First-principles data

1. monoclinic Ti3InN in C2/m: DFT (PBEsol) average DOS within approximately ±0.4 eV of the Fermi level 0.695 states/eV per atom
2. TiV2Se6, neutral Se vacancy (next to 2 Ti and 1 V) in a sheet, 27-atom cell, from the pure elements: DFT (PBEsol) ΔE_f 2.10 eV
3. monoclinic Au3Ag2In2(110) slab in C2/m, 7.6 Å thick layer: SOGGA calculated E_gap 0.00 eV
4. tetragonal Ir4NiCuGa2 in P4/mmm, neutral vacancy on the Cu sublattice (V_Cu), 32 atoms per supercell: PBEsol+DMFT largest long-lived d-shell local moment in the paramagnetic state 0.345 μ_B, largest unscreened (instantaneous) d-shell local moment 1.081 μ_B
5. trigonal Ti2Si in P31m, neutral vacancy on the Si sublattice (V_Si) (site 2 of 2), 27-site supercell, μ_Si at the Si-rich limit: DFT (PBEsol) ΔE_f 3.74 eV
6. La5Ga2 in C2/c, (001) surface, 8.7 Å film: vdW-DF-cx average DOS within approximately ±0.2 eV of the Fermi level 1.162 states/eV per atom
7. YInSe2 in R3m, neutral In-on-Se antisite (3-fold site), 28-atom cell: hybrid DFT (HSE06) calculated occupied-unoccupied gap 0.000 eV
8. tetragonal In4N2PAs in P-42m: DFT (r2SCAN) a 5.510 Å, c 5.479 Å
9. orthorhombic SrPbCuO2F2 in Cmcm: DFT (r2SCAN) Pb–neighbour distance averaged over the 8 closest atoms 2.586 Å
10. CoPd in P3m1, Ir substituting for Co (site 3 of 3), 16.7% Ir: DFT (r2SCAN) a 2.684 Å, c 12.91 Å, ⟨d⟩ from the doped site to its 12 NNs 2.682 Å, ΔV/V (per-atom volumes) 2.325 %
11. L12 PdCu3 in Pm-3m, Zr substituting for Pd, 1 in 8: DFT (PBEsol) substitutional energy 0.46 eV
12. orthorhombic RbKAuSb in Amm2, substitutional Zn impurity at the Au site (Zn_Au), substituted fraction x = 1/8: hybrid DFT (HSE06) calculated largest spacing between adjacent energy levels near the Fermi level 1.111 eV, calculated occupied-unoccupied gap 0.000 eV
13. Ba5CaO6 in C2/m: MACE-MPA-0 (machine-learned potential) enthalpy of formation -2.62 eV/atom
14. hexagonal ScHfPt4In2 in P-6m2, substitutional W impurity at the Hf site (W_Hf), substituted fraction x = 1/4: r²SCAN-L (remark: doubtful: it includes the strain energy of another functional's geometry) substitutional energy 3.50 eV
15. Zr3SnO8 in Immm: DFT (PBEsol) direction-averaged hole mass m_h (harmonic mean) 1.855 m_0, ΔE_mix vs. P42/mnm SnO2 and P42/mnm ZrO2 19.69 meV/atom
16. LiBaBi in P4/nmm: DFT (PBEsol) cell volume per atom 31.4 Å³/atom
17. trigonal ordered Hf0.2Ti0.8Se1.6Te0.4 in P-3m1, substitutional Al impurity at the Ti site (Al_Ti) (site 1 of 2), substituted fraction x = 1/12: PET-OMat-S (machine-learned potential) (remark: doubtful: it includes the strain energy of another functional's geometry) substitutional energy 1.71 eV
18. triclinic ordered Hf0.5Zr0.5NbN2 in P-1: DFT (PBEsol) average DOS within approximately ±0.4 eV of the Fermi level 0.290 states/eV per atom
19. Ga2Al3 in R-3m, (10-11) surface, 10.0 Å film: hybrid DFT (HSE06) (remark: doubtful: it includes the strain energy of another functional's geometry) E_surf 0.75 J/m^2
20. cubic K2LiAlH6: DFT (PBEsol) Hill-averaged shear modulus G_H 27.67 GPa, Hill Young's modulus E_H 64.59 GPa, elastic stiffness coefficient c11 56.34 GPa, elastic stiffness coefficient c12 20.37 GPa, elastic stiffness coefficient c44 36.93 GPa, ν_VRH 0.167
21. orthorhombic Ru2Sn3Pb in Fmm2: OFR2 cell volume per atom 19.8 Å³/atom
22. pseudobrookite MgTi2O5, substitutional Ge impurity at the Mg site (Ge_Mg), substituted fraction x = 1/6: hybrid DFT (HSE06) (remark: doubtful: it includes the strain energy of another functional's geometry) substitutional energy 5.34 eV
23. ZrTa3Pt2Ge4 in Cm: DFT (PBEsol) bulk modulus B_0 185 GPa
24. Ag2CdSiS4 in I-42m, (100) surface, 11.0 Å film: DFT-LDA EA 5.20 eV